r2SCAN+U gives CaCrF5 in P212121 an onset of opposite-spin states below the top of the valence band of 2.08 eV and a spin splitting between the conduction band edges of 1.10 eV.